Computed values

* OH-terminated amorphous Al$_2$O$_3$ (7.2 OH nm⁻²), reaction O-H* + MoO2Br2 → O-MoO2Br* + HBr at a full inhibitor layer of acetylacetone (enol) (bound by Hacac + OH* → C5H7O2* + H2O; 3.6 per nm²), less one molecule per cell,, 1.11 nm² of surface per supercell: r²SCAN+rVV10 (remark: an unconfirmed saddle; one patch of a glass that a learned potential made; the slab has a lower form) length of the reacting H–Br bond in the transition-state structure 1.83 Å, length of the reacting Mo–O bond in the transition-state structure 1.90 Å, length of the reacting O–H bond in the transition-state structure 1.07 Å, length of the reacting Mo–Br bond in the transition-state structure 3.43 Å